Within ωB97X-V, the product complex of the gas-phase ligand exchange Mo(N(CH3)2)4 + Al(CH3)3 → Mo(N(CH3)2)3(CH3) + Al(N(CH3)2)(CH3)2 (spin singlet) (remark: spin-contaminated) is found to have a d(N–Al) of the additional bond between the reactants of 1.95 Å, a Mayer bond order of the additional N–Al bond between the two reactants of 0.54, a net Hirshfeld charge on the first reactant moiety of 0.23 e and an absolute net spin population of the first-reactant fragment of 0.01.